Calculated properties

* CsLaCdTe3 in Cmcm: r2SCAN+rVV10 ΔE for the lowest-energy site swap of two unlike atoms 2.05 eV
* Cu4CdZnSn2S8 in P-42m: HSE06 ΔE for the lowest-energy site swap of two unlike atoms -0.10 eV
* SrZnO2 in P3121, elements: metals: HSE06 ΔE for the lowest-energy site swap of two unlike atoms 2.37 eV
* La2SnTe in C2/c: r²SCAN ΔE for the lowest-energy site swap of two unlike atoms 0.16 eV
* AgZn2GaS4 in I-42m: r²SCAN ΔE for the lowest-energy site swap of two unlike atoms 0.37 eV
* Zr4Cu2N in Fd-3m: r²SCAN ΔE for the lowest-energy site swap of two unlike atoms 1.39 eV
* In2BiP in I-42d: r2SCAN+rVV10 ΔE for the lowest-energy site swap of two unlike atoms 1.65 eV
* K2Ag4Se3 in C2/m: r²SCAN (remark: another defect is cheaper) ΔE for the lowest-energy site swap of two unlike atoms 1.35 eV
* chalcopyrite MgSnP2: r²SCAN ΔE for the lowest-energy site swap of two unlike atoms 0.94 eV
* TiAl3 in I4/mmm: r²SCAN ΔE for the lowest-energy site swap of two unlike atoms 2.08 eV
* Cd4TeSe3 in Pmm2: r2SCAN+rVV10 ΔE for the lowest-energy site swap of two unlike atoms 3.59 eV
* Ta5Al3C in P6_3/mcm: r²SCAN ΔE for the lowest-energy site swap of two unlike atoms 2.43 eV